First-principles data

At the HISS level, an O interstitial defect near the SiO₂–GaN(11̄00) interface (0.5 Å into the amorphous SiO2 from interface 1, bonded to 2 Si at charge 0, bonded to 2 Si at charge -2, Fermi level at the VBM of GaN, against O2 molecules) (remark: one site in one model; the defect moves or rebonds away from this site; not converged with the cell's size; not checked against measurements) shows an E^f (q = -2) of 4.88 eV. According to rev-vdW-DF2, OH₂ at an selenium site in freestanding monolayer 2H-WSe₂ (remark: the same atoms are lower as another defect; not checked against measurements) has a formation energy when neutral (from O2 gas, H2 gas and solid Se) of 0.05 eV. According to rev-vdW-DF2, CH3N(CH)CH adsorbed on Pt(111) has a minimum adsorbate–surface C–Pt distance of 1.92 angstrom, a longest intra-adsorbate C-H bond length of 1.10 angstrom and a longest intra-adsorbate C-N bond length of 1.47 angstrom. At the ωB97X-D3(BJ) level, the transition state of the gas-phase ligand exchange Cu(P(CH3)3)(acac) + AlCl3 → Cu(P(CH3)3)Cl + Al(acac)Cl2 (singlet path; acac: acetylacetonate) shows a r_Al–O (forming bond) of 1.82 angstrom and a Mayer bond index for the forming Al-O bond of 0.96. According to GGA-PBEsol, the band of the antisymmetric Si-O stretch of O bonded to C and Si (one mode per cell) at the reacting site after the step N-H* + SiPh(OMe)3 → N-SiPh(OMe)2* + MeOH on (0001)-oriented β-Si₃N₄ with 6.0 NH₂ and 6.0 NH surface species per nm² (simulation cell of 1.5 nm²) (remark: the product may have lower forms) has an average bond length for the stretching mode of 1.659 angstrom. At the HSE06 level, polar orthorhombic ZrO₂ (space group Pca2_1) with 6.25% of the cations replaced by Ca and 6.25% by Mo (unstressed, one Zr₂₈Ca₂Mo₂O₆₄ special quasi-random structure, single-domain, long axis labelled 1, positive 3 along the polarization relative to the fluorite parent phase) (remark: not checked against measurements) shows an e33 of -2.25 C/m2, an e31 of -3.40 C/m2, an e32 of -2.75 C/m2, an e15 of -0.47 C/m2 and an e24 of 0.61 C/m2. According to PBEsol ΔSCF on r2SCAN+rVV10 geometries, a surface Hf atom (bonded to 4 O, 2 F and H, and to B of the adsorbate; 1.0 Å below the adsorbate-free surface's top heavy atom) beside reacted B2H6 (rearranged) on monoclinic HfO₂ with a fluorinated (001) face carrying bridging fluorine at an areal density of 7.6 nm⁻² (surface coverage 0.95 nm⁻²) (remark: its lab check passed, but had no case like this; one of several forms of this termination; the surface is metastable, as it has a lower form; other products may be lower; less sure for a transition metal in a compound) has a Hf 4f7/2 BE shift from the substrate signal of 0.46 eV. According to r2SCAN-D4//ωB97X-D3(BJ), Hf(CH₃O)Cl₃ + CH₃OH → Hf(CH₃O)₂Cl₂ + HCl (gas-phase protonolysis) (remark: the same calculation in ωB97M-V missed its lab check on activation energies; the saddle lies below the separated products) has an activation enthalpy ΔH‡ at 298 K for the singlet pathway from isolated reactants of -2.7 kJ/mol.